Compound & Symmetry & Case & Theory & Theoretical smallest direct gap [eV] \\
\hline
GaCd$_2$LiTe$_4$ & I-42m & at 6 GPa & DD-RSH-CAM & 2.799 \\